Ni₄MgO₈ in R-3m, rhombohedral; r²SCAN+U; shear elastic modulus: 74 GPa; modulus of elasticity: 183 GPa
alpha-Bi₄Rh; r²SCAN+rVV10; shear elastic modulus: 15 GPa; modulus of elasticity: 41 GPa
Bi₂Hf(100) surface in Pnnm, orthorhombic; r²SCAN+rVV10; surface energy γ: 0.88 J/m^2
Ta2NbO3 in P4/mmm; r²SCAN; formation energy per atom: -2.18 eV/atom
PdCu₂GeO₄ in C2/m, monoclinic; the study of doping limits (r²SCAN, against HSE06's band edges); Fermi-level limit for hole doping, measured upward from the top of the valence band: 0.27 eV; CBM energy minus n-type Fermi-level pinning energy: 0.95 eV
Mg₂₀Sb₁₃ in P-1, triclinic; r²SCAN+rVV10; density: 3.57 g/cc; energy relative to competing phases: 110 meV atom⁻¹; cohesion energy: 2.58 eV/atom
Nb₃GeC₂(10-10) surface in P6₃/mmc, hexagonal; r²SCAN (remark: on (10−10), O next to Nb, H to C); DFT-r2SCAN energy of side-by-side H₂O dissociation products: -0.58 eV
TcB₃O₈ in P2₁2₁2₁, orthorhombic; r²SCAN+rVV10; net magnetization: 0.00 μ_B/atom